First-principles data

Sr3Au2In7 in C2/m, Ga substituting for In (7-fold site), 1 in 21 by HSE06 => substitution energy 0.06 eV
Fe7InN2 in Fm-3m, C substituting for N, 1 in 8 by PBEsol => substitution energy 0.75 eV
BaCaRu2O8 in P-1, Cl substituting for O (4-fold site), 1 in 24 by r2SCAN => substitution energy 0.68 eV
VRh6Al intermetallic in P4/mmm, #123, Ni_Rh (site 2 of 2), 1 in every 24 substituted by HSE06 => substitution energy 0.46 eV
indium gallium aluminum antimonide InGa2Al3Sb6 in Pm, #6, Zn_Ga (site 1 of 2), 1 in every 8 substituted by r2SCAN (remark: doubtful) => substitution energy 0.45 eV
Zr5BSn3 in P63/mcm, In substituting for Sn, 1 in 12 by r2SCAN => substitution energy 0.69 eV
Ta3Nb4Fe in P4/mmm, Mo substituting for Nb (14-fold site), 1 in 16 by r2SCAN (remark: doubtful: it includes the strain energy of another functional's geometry) => substitution energy 0.17 eV
yttrium tantalum oxide Y3TaO7 in Cmcm, #63, Sr_Y (8-fold site), 1 in every 12 substituted by HSE06 (remark: doubtful: the cell's symmetry or starting geometry may have kept it from a lower structure) => substitution energy 4.71 eV
Mg7In intermetallic in Fm-3m, #225, Sn_In, 1 in every 8 substituted by HSE06 (remark: doubtful) => substitution energy -0.04 eV
barium copper phosphide Ba3Cu4P4 in P-3m1, #164, As_P (3-fold site), 1 in every 12 substituted by r²SCAN+SOC => substitution energy 0.01 eV
thortveitite-type scandium pyrogermanate, Se_Ge, 1 in every 8 substituted by HSE06 => substitution energy 4.90 eV
Ga5AlN4P2 in R3, B substituting for Ga (next to 4 N), 1 in 10 by LDA (remark: doubtful: it includes the strain energy of another functional's geometry) => substitution energy 2.52 eV
Ta4V3Rh intermetallic in P4/mmm, #123, Mo_V (site 3 of 3), 1 in every 12 substituted by optB88-vdW (remark: doubtful: it includes the strain energy of another functional's geometry) => substitution energy -0.39 eV
Cd2Si2PAs3 in C2, #5, S_P, 1 in every 4 substituted by r²SCAN+rVV10 => substitution energy 0.50 eV
LaCo2 intermetallic in P6/mmm, #191, Lu_La, 1 in every 8 substituted by optB88-vdW (remark: doubtful: it includes the strain energy of another functional's geometry) => substitution energy -0.33 eV
cubic antiperovskite copper palladium nitride, Pb_Pd, 1 in every 8 substituted by PBEsol => substitution energy 2.04 eV